Q: What does r²SCAN+rVV10 give for the reaction Ru(dmbd)(CO)3 → Ru(dmbd)(CO)2* + CO (Ru(dmbd)(CO)3 = tricarbonyl(2,3-dimethylbutadiene)ruthenium) at a full inhibitor layer of acetylacetone (enol) (bound by Hacac + NH2* → C5H7O2* + NH3; 3.4 per nm²), less one molecule per cell, on amorphous Si3N4 with 4.3 NH2 and 4.3 NH per nm² (1.16 nm² cell) (remark: not checked against measurements; a higher saddle may lie on the way; a spectator ligand has slipped on or left its metal; from a constrained structure, not a true saddle; its edge-sharing tetrahedra may be unusually reactive; one patch of a glass that a learned potential made; the constraint may raise the top; the slab has a lower form; the true top may be higher)?
A: The transition-state energy (relative to the separated reactants) is 2.96 eV, the activation barrier (from the adsorbed state) is 3.74 eV and the shift of the transition-state energy by the inhibitor (inhibited less uninhibited surface, each at its best site) is 1.96 eV.

Q: What does PBEsol give for HfO$_{2}$:Al,F (Pbcn, Al cation fraction 12.5%, F anion fraction 6.25%) (0 GPa, Hf$_{28}$Al$_{4}$O$_{60}$F$_{4}$ quasirandom supercell, single configuration) (remark: not checked against measurements)?
A: The shortest edge of the pseudocubic cell is 4.865 Å, the middle edge of the pseudocubic cell is 5.147 Å and the longest edge of the pseudocubic cell is 5.625 Å.

Q: What does harmonic transition-state theory on RPBE//rev-vdW-DF2 give for the decomposition of surface-bound C$_{2}$H$_{6}$ to 2 surface-bound CH$_{3}$ fragments on aluminum/nickel-terminated NiAl(110) (remark: the surface itself rearranges; the reactant is unbound in this method, so this means little)?
A: The log10 of the forward rate constant in s⁻¹ (200 °C) is -20.5, the log10 of the forward rate constant in s⁻¹ (300 °C) is -14.9 and the log10 of the forward rate constant in s⁻¹ (400 °C) is -11.0.

Q: What does HSE06 give for the polar Pca2₁ phase of ZrO$_{2}$ with 6.25 cat.% Sc and 3.12 cat.% Mo (fully relaxed, one Zr$_{29}$Sc$_{2}$MoO$_{64}$ special quasirandom structure (SQS), single-domain, x_1 along the long axis and x_3 along P, with P referenced to fluorite) (remark: not checked against measurements)?
A: The elastic constant C44 is 82 GPa, the elastic constant C55 is 66 GPa and the elastic constant C66 is 106 GPa.

Q: What does r2SCAN give for C on As's site in zinc-blende GaAs [F-43m] (in its lowest form at each charge)?
A: The isotropic principal value of the elastic dipole (positive if it expands the crystal) (charge -1, Fermi level at the valence band top) is -12.4 eV.

Q: What does DLPNO-CCSD(T)/CBS//B3LYP-D4 plus ωB97M-V/SMD solvation give for the aqueous In(OH)$_{2}$(H$_{2}$O)-PH$_{2}$ + HF reaction (In–P cleavage, InP cluster model) (alternative path (not the lowest found) with the incoming ligand adding to the metal first, 3 extra explicit waters, 1 M etchant) (remark: this method missed its lab check; the metal has fewer neighbors than in many solids, so may react far more easily than its film; the metal may hold too few waters; ωB97M-V's barriers on metals are below measured ones)?
A: The Gibbs energy barrier at 25 °C (largest rise from the reactants or any minimum reached first) is 96.1 kJ/mol.

Task: estimate the RPBE//r²SCAN+rVV10 result for the reaction GaCH3(g) → GaCH3* (adsorption of a growth species) on bare GaP(110) (cell area 1.25 nm²) (remark: not checked against measurements).
Answer: adsorption energy (negative if bound) -1.29 eV

Q: What does LDA give for Hf$_{0.5}$Zr$_{0.5}$O$_{2}$ + 18.8 at.% Sm (cation basis), orthorhombic Pbca, antipolar, with 4.69% of O sites empty to balance the dopant charge (0 GPa, Hf$_{13}$Zr$_{13}$Sm$_{6}$O$_{61}$ quasirandom supercell, single configuration) (remark: not checked against measurements; the antipolar phase is strongly distorted)?
A: The shortest edge of the pseudocubic cell is 5.075 Å, the middle edge of the pseudocubic cell is 5.111 Å and the longest edge of the pseudocubic cell is 5.190 Å.

Task: estimate the HSE06 on r²SCAN geometries result for an O atom (bonded to 1 In and 3 Zn at 1.94 to 2.13 Å) in amorphous InGaZnO$_{4}$ cooled from the melt at 270 K/ps (undefected host, quenched structure no. 1) (remark: such values missed their lab check; a learned potential made the glass).
Answer: quadrupole coupling C_Q of ¹⁷O -2.37 MHz

Task: estimate the r²SCAN on rescaled PBEsol geometries result for a freestanding [111]-oriented nanowire, 1.26 nm in diameter, of cubic CoAl [No. 221] (modeled as a periodic Al$_{27}$Co$_{27}$ cell of 54 atoms) (remark: functionals differ widely on its moments).
Answer: density of states at the Fermi level 0.383 states/(eV atom)

Task: estimate the rev-vdW-DF2 result for the surface reaction CH$_{2}$C(CH$_{2}$)CHO_ads → CH$_{2}$C(CH$_{2}$)CO_ads + H_ads on single-crystal Ru(10$\bar{1}$1).
Answer: C-H distance in the transition state (breaking bond) 1.56 Å, magnitude of the transition state's imaginary frequency (rigid slab) 795 cm-1, net Bader charge on the adsorbate in the transition state -0.93 e and zero-point correction to the forward barrier -0.09 eV

Task: estimate the LDA on r²SCAN+rVV10 geometries result for a free-standing (011) film of 8 cation layers cut from polar orthorhombic (Pca21) HfO2 (polar axis c, with 2 × (O replaced by 2 F) on each face per 37 Å² cell) (remark: not checked against measurements).
Answer: energy of the crystal that it was cut from relative to the bulk monoclinic (P21/c) phase 48.6 meV per cation and vacuum level at the polarization's positive face minus that at its negative face -1.73 eV